First-principles data

* Na2HgF6 (space group Pnnm): DFT (r2SCAN) electric field gradient V_zz at Hg 5.20 ×10²¹ V/m², η_Q(Hg) 0.99
* ScPd5Au2 (space group No. 55): DFT (r2SCAN) electric field gradient V_zz at Au -7.55 ×10²¹ V/m², η_Q(Au) 0.30
* LaNiAuSi2 (space group I-4m2): DFT (r2SCAN) electric field gradient V_zz at Au -3.87 ×10²¹ V/m², η_Q(Au) 0.00, abs(C_Q) for Au 51.2 MHz, highest Au NQR frequency 25.6 MHz
* Co2Pt (space group No. 12): DFT (r2SCAN) electric field gradient V_zz at Pt 4.81 ×10²¹ V/m², η_Q(Pt) 0.57
* Mn2Co2RhIrAl2 (space group No. 115): DFT (r2SCAN) electric field gradient V_zz at Mn -0.29 ×10²¹ V/m²
* Y3AuO6 (space group P-1): DFT (r2SCAN) electric field gradient V_zz at Au 12.2 ×10²¹ V/m², η_Q(Au) 0.56, abs(C_Q) for Au 162 MHz, highest Au NQR frequency 85.1 MHz
* SrAuAl6 (space group No. 123): DFT (r2SCAN) electric field gradient V_zz at Au 2.66 ×10²¹ V/m², η_Q(Au) 0.00, abs(C_Q) for Au 35.1 MHz, highest Au NQR frequency 17.6 MHz
* La2IrGa3 (space group No. 69): DFT (r2SCAN) electric field gradient V_zz at Ir 45.1 ×10²¹ V/m², η_Q(Ir) 0.02, abs(C_Q) for Ir 890 MHz, highest Ir NQR frequency 445 MHz
* K2HgSi4O10 (space group No. 2): DFT (r2SCAN) electric field gradient V_zz at Hg -34.7 ×10²¹ V/m², η_Q(Hg) 0.30, abs(C_Q) for Hg 325 MHz, highest Hg NQR frequency 165 MHz
* Pd2Au (space group Immm): DFT (r2SCAN) electric field gradient V_zz at Au -1.13 ×10²¹ V/m², η_Q(Au) 0.79
* Ca8Rh4B (space group No. 227): DFT (r2SCAN) electric field gradient V_zz at Rh -3.11 ×10²¹ V/m², η_Q(Rh) 0.00, electric field gradient V_zz at B 0.00 ×10²¹ V/m²
* HgCd2Te2Se (space group No. 36): r²SCAN+rVV10 electric field gradient V_zz at Hg 4.14 ×10²¹ V/m², η_Q(Hg) 0.38, abs(C_Q) for Hg 38.7 MHz, highest Hg NQR frequency 19.8 MHz
* LaIrZnAl (space group No. 160): DFT (r2SCAN) electric field gradient V_zz at Ir 34.1 ×10²¹ V/m², η_Q(Ir) 0.00
* CaHgCl2 (space group No. 166): r²SCAN+rVV10 electric field gradient V_zz at Hg 1.71 ×10²¹ V/m², η_Q(Hg) 0.00
* La6IrTe5 (space group No. 12): r²SCAN+rVV10 electric field gradient V_zz at Ir 4.05 ×10²¹ V/m², η_Q(Ir) 0.80, abs(C_Q) for Ir 80.0 MHz, highest Ir NQR frequency 44.1 MHz
* Y2IrAgAl4 (space group Amm2): DFT (r2SCAN) electric field gradient V_zz at Ir 11.6 ×10²¹ V/m², η_Q(Ir) 0.15, abs(C_Q) for Ir 229 MHz, highest Ir NQR frequency 115 MHz
* La6Y5Mg (space group No. 71): DFT (r2SCAN) electric field gradient V_zz at Mg 0.50 ×10²¹ V/m², η_Q(Mg) 0.06, abs(C_Q) for Mg 2.40 MHz, highest Mg NQR frequency 0.720 MHz
* KNiAu3(CN)6 (space group No. 149): DFT (r2SCAN) electric field gradient V_zz at Au -85.4 ×10²¹ V/m², η_Q(Au) 0.06, abs(C_Q) for Au 1129 MHz, highest Au NQR frequency 565 MHz
* Ni2RhPtGe2 (space group No. 99): DFT (r2SCAN) electric field gradient V_zz at Pt -15.5 ×10²¹ V/m², η_Q(Pt) 0.00
* ScRhIrSi2 (space group No. 119): DFT (r2SCAN) electric field gradient V_zz at Rh 0.24 ×10²¹ V/m²
* Ba2Pd4AuSn3 (space group P-4m2): DFT (r2SCAN) electric field gradient V_zz at Au 13.2 ×10²¹ V/m², η_Q(Au) 0.00
* K3Rh2IrSe6 (space group No. 12): DFT (r2SCAN) electric field gradient V_zz at Ir 7.55 ×10²¹ V/m², η_Q(Ir) 0.00, abs(C_Q) for Ir 149 MHz, highest Ir NQR frequency 74.5 MHz
* SrLaPt2Zn2 (space group No. 164): DFT (r2SCAN) electric field gradient V_zz at Pt 22.6 ×10²¹ V/m², η_Q(Pt) 0.00
* AuZn (space group No. 141): DFT (r2SCAN) electric field gradient V_zz at Au -11.5 ×10²¹ V/m², η_Q(Au) 0.00, abs(C_Q) for Au 152 MHz, highest Au NQR frequency 75.8 MHz